Simulation summary

crystal  symmetry  case  method  remark  result
Hf2Zr2C3O  R-3m  gap: HSE06  an index that was given by hand  with an index that was given by hand  mask-induced best-focus difference between two pitches 5.6 nm; layer thickness d (OD = 3, λ = 193 nm) 56 nm; image contrast of the mask's dense lines 97.3 %; film n at 193 nm 2.08; 193 nm k value of the film 1.88
Heusler Cu$_{2}$InTi  -  gap: HSE06  Meep, on r2SCAN  -  mask-induced best-focus difference between two pitches 12.1 nm; image contrast of the mask's dense lines 91.7 %
tetragonal CuHg$_{3}$Se$_{4}$  I$\bar{4}$2m, #121  gap: HSE06  Meep, on r2SCAN  -  mask-induced best-focus difference between two pitches 6.6 nm; image contrast of the mask's dense lines 99.5 %
Sc4AsTe3  P63/mmc  gap: HSE06  Meep, on r2SCAN+rVV10  -  mask-induced best-focus difference between two pitches 5.7 nm; image contrast of the mask's dense lines 95.8 %
orthorhombic IrMn$_{2}$  Cmcm, #63  gap: HSE06  an index that was given by hand  with an index that was given by hand  mask-induced best-focus difference between two pitches 9.8 nm; layer thickness d (OD = 3, λ = 193 nm) 58 nm; image contrast of the mask's dense lines 93.9 %; film n at 193 nm 1.33; 193 nm k value of the film 1.89
tetragonal CuIrO$_{6}$Sr$_{2}$  I4/m, #87  gap: own  Meep, on r2SCAN with the gap of VASP's r2SCAN  -  mask-induced best-focus difference between two pitches 10.9 nm; image contrast of the mask's dense lines 99.7 %
Ca2CoRu3Si4  P-4m2  gap: HSE06  Meep, on r2SCAN  -  mask-induced best-focus difference between two pitches 5.8 nm; image contrast of the mask's dense lines 98.2 %
La3ZrSb5  P63/mcm  gap: HSE06  an index that was given by hand  with an index that was given by hand  mask-induced best-focus difference between two pitches 11.2 nm; layer thickness d (OD = 3, λ = 193 nm) 70 nm; image contrast of the mask's dense lines 94.8 %; film n at 193 nm 1.18; 193 nm k value of the film 1.60
orthorhombic Dy$_{3}$Ga$_{4}$  Immm, #71  gap: HSE06  an index that was given by hand  with an index that was given by hand  mask-induced best-focus difference between two pitches 15.6 nm; layer thickness d (OD = 3, λ = 193 nm) 81 nm; image contrast of the mask's dense lines 95.0 %; film n at 193 nm 0.88; 193 nm k value of the film 1.40
MnP-type AsMo  -  gap: HSE06  Meep, on r2SCAN  -  mask-induced best-focus difference between two pitches 6.0 nm; image contrast of the mask's dense lines 93.5 %
La4As3S  Cmmm  gap: HSE06  Meep, on r2SCAN  -  mask-induced best-focus difference between two pitches 5.8 nm; image contrast of the mask's dense lines 96.2 %
tetragonal Ge$_{2}$MnPd$_{7}$  I4/mmm, #139  gap: HSE06  an index that was given by hand  with an index that was given by hand  mask-induced best-focus difference between two pitches 10.7 nm; layer thickness d (OD = 3, λ = 193 nm) 68 nm; image contrast of the mask's dense lines 94.7 %; film n at 193 nm 1.22; 193 nm k value of the film 1.64
orthorhombic Pt$_{4}$Y  Imma, #74  gap: HSE06  Meep, on r2SCAN  -  mask-induced best-focus difference between two pitches 8.0 nm; image contrast of the mask's dense lines 94.1 %
trigonal Hf$_{6}$N$_{2}$O  P$\bar{3}$1m, #162  gap: HSE06  Meep, on r2SCAN  -  mask-induced best-focus difference between two pitches 6.0 nm; image contrast of the mask's dense lines 98.2 %
Mo3Si4  I4/mmm  gap: HSE06  Meep, on r2SCAN  -  mask-induced best-focus difference between two pitches 5.3 nm; image contrast of the mask's dense lines 93.8 %
rhombohedral Co$_{4}$CuTi$_{3}$  R$\bar{3}$m, #166  gap: HSE06  Meep, on r2SCAN  -  mask-induced best-focus difference between two pitches 14.1 nm; image contrast of the mask's dense lines 92.0 %
tetragonal O$_{5}$OsRb$_{2}$  I4mm, #107  gap: HSE06  an index that was given by hand  with an index that was given by hand  mask-induced best-focus difference between two pitches 13.7 nm; layer thickness d (OD = 3, λ = 193 nm) 93 nm; film n at 193 nm 2.50; 193 nm k value of the film 1.11
tetragonal GdMgSn  I4/mmm, #139  gap: HSE06  Meep, on r2SCAN  -  mask-induced best-focus difference between two pitches 14.4 nm; image contrast of the mask's dense lines 92.2 %
tetragonal CaGe$_{2}$Pd$_{2}$  I4/mmm, #139  gap: HSE06  Meep, on r2SCAN  -  mask-induced best-focus difference between two pitches 8.2 nm; image contrast of the mask's dense lines 95.5 %
Cd4Te3S  Pmn21  gap: HSE06  Meep, on r2SCAN+rVV10 with the gap of HSE06  -  mask-induced best-focus difference between two pitches 6.0 nm; image contrast of the mask's dense lines 95.9 %
B2 ScPt  Pm-3m  gap: HSE06  Meep, on r2SCAN  -  mask-induced best-focus difference between two pitches 9.0 nm; image contrast of the mask's dense lines 92.1 %
BiGaO3  Pcca  gap: HSE06  Meep, on r2SCAN with the gap of HSE06  -  mask-induced best-focus difference between two pitches 11.8 nm; image contrast of the mask's dense lines 99.9 %
tetragonal Al$_{4}$Co$_{5}$Ge  P4/mmm, #123  gap: HSE06  Meep, on PBEsol  -  mask-induced best-focus difference between two pitches 5.2 nm; image contrast of the mask's dense lines 95.2 %